First-principles data

compound; space group; system; functional; remark; result
trigonal Mg2Pd3Sn (10-10); P-3m1; film 15.6 angstroms in thickness; DFT-HSE06; -; N(E) within ~0.2 eV of EF 0.311 states/eV per atom
PtNi2Sn4; R-3m; (10-11) surface, 10.7 Å film; DFT-r2SCAN; -; N(E) within ~0.2 eV of EF 0.483 states/eV per atom
tetragonal YAgCu (110); I4mm; film 10.0 angstroms in thickness; DFT-r2SCAN; -; N(E) within ~0.2 eV of EF 0.501 states/eV per atom
cubic IrPdCuGa (110); F-43m; film 4.2 angstroms in thickness; DFT-r2SCAN; -; N(E) within ~0.2 eV of EF 0.756 states/eV per atom
orthorhombic EuFeO3 (100); Pnma; film 10.7 angstroms in thickness; DFT-HSE06; "not the ground state; doubtful: the run may have ended in a false, metastable or unconverged electronic or spin state"; "N(E) within ~0.2 eV of EF 0.393 states/eV per atom; electron spin polarization in an energy window around EF 100 %"
tetragonal BaPdGeSi2 (100); I4mm; film 4.4 angstroms in thickness; DFT-HSE06; doubtful; N(E) within ~0.2 eV of EF 0.399 states/eV per atom
tetragonal V5Al3 (100); I4/mmm; film 5.5 angstroms in thickness; HISS; -; N(E) within ~0.2 eV of EF 0.522 states/eV per atom
Ba2Zn; I4/mcm; -; optPBE-vdW; -; N(E) within ~0.2 eV of EF 1.125 states/eV per atom
Ta4Co5; -; film, in (100) orientation,, roughly 12 Å in thickness, a {110} face of the cubic parent, outermost cobalt substituted with nickel; DFT-r2SCAN; -; N(E) within ~0.2 eV of EF 1.048 states/eV per atom
tetragonal ScRhAu2 (100); I-4m2; film 8.1 angstroms in thickness; DFT-PBEsol; -; N(E) within ~0.2 eV of EF 0.465 states/eV per atom
Mg3Sc4Rh; P4/mmm; -; DFT-PBEsol; -; "N(E) within ~0.2 eV of EF 0.991 states/eV per atom; isotropic shear modulus μ (Hill approximation) 22.00 GPa; Young's modulus (Voigt–Reuss–Hill average) 58.47 GPa; C11 86.87 GPa; C12 53.25 GPa; C13 54.28 GPa"
monoclinic Nb4Ru5Co (010); C2/m; film 8.4 angstroms in thickness; DFT-r2SCAN; -; N(E) within ~0.2 eV of EF 0.942 states/eV per atom
HfCoNiIn; F-43m; (110) surface, 4.4 Å film; DFT-HSE06; -; "N(E) within ~0.2 eV of EF 0.523 states/eV per atom; electron spin polarization in an energy window around EF -36.30 %; max. atomic spin moment ms 1.588 μB"
monoclinic LaPdAuSn2 (010); P2_1/m; film 4.6 angstroms in thickness; HISS+SOC; -; N(E) within ~0.2 eV of EF 0.599 states/eV per atom
tetragonal AuAgIn (110); I4mm; film 10.1 angstroms in thickness; DFT-PBEsol; -; N(E) within ~0.2 eV of EF 0.289 states/eV per atom
CoNi2Cu2; P-3m1; -; DFT-PBEsol; -; "N(E) within ~0.2 eV of EF 0.953 states/eV per atom; electron spin polarization in an energy window around EF -63.58 %; isotropic shear modulus μ (Hill approximation) 87.07 GPa; Young's modulus (Voigt–Reuss–Hill average) 228.6 GPa; C11 342.4 GPa; C12 157.8 GPa"